{"compound": "hydroxylated monoclinic HfO2(-111), with 2.3 terminal OH and 2.3 bridging OH per nm²", "system": "surface Hf atom (bonded to 6 O, and to N of the adsorbate; 1.5 Å below the adsorbate-free surface's top heavy atom) beside the adsorbed product of the step O-Hf(NEt2)3* + H2O → O-Hf(NEt2)2(OH)* + HNEt2 (earlier: Hf(NEt2)4 binds at O-H and loses NEt2 as HNEt2), coverage 0.76 per nm²", "method": "PBEsol ΔSCF on r2SCAN+rVV10 geometries", "remark": "its lab check passed, but had no case like this; its calibration, in a metal, may not carry over; the product may have lower forms; less sure for a transition metal in a compound", "binding energy Eb of the hafnium 4f7/2 level with respect to the vacuum level of the surface without adsorbates (calibrated to one measured line) [eV]": 21.05}